## ZrCdH6 (R-3m, no. 166)
SevenNet-l3i5 (machine-learned potential) results
E_f: 0.08 eV/atom

## Bi2Te3, two-dimensional crystal
PBE+D3(BJ) results
E_f: -0.14 eV/atom

## Mo4S5Te3 (Pm, no. 6)
SevenNet-0 (machine-learned potential) results
remark: doubtful: it includes the strain energy of another functional's geometry
E_f: -0.63 eV/atom

## W2Ni2Pb4O13 (Imm2, no. 44)
PBE+U results
E_f: -1.65 eV/atom